{"formula": "RbZn(HSeO₃)₂Br", "sg": "P2/c, No. 13", "xc": "r2SCAN meta-GGA", "electron DOS effective mass [m_e]": 1.3, "effective density of states for electrons at T = 300 K [cm⁻³]": 3.7e+19, "splitting between the lowest and second-lowest conduction bands [eV]": 0.04, "hole effective mass mp* [m_e]": 2.9, "hole DOS effective mass [m_e]": 3.3, "effective density of states in the valence band at 300 K [cm⁻³]": 1.5e+20}
{"formula": "Ca₂P₂O₇·2H₂O", "sg": "P1̄, No. 2", "xc": "r2SCAN meta-GGA", "elastic stiffness constant C45 [GPa]": -0.5, "elastic stiffness constant C46 [GPa]": 1.2, "elastic stiffness constant C56 [GPa]": 2.2}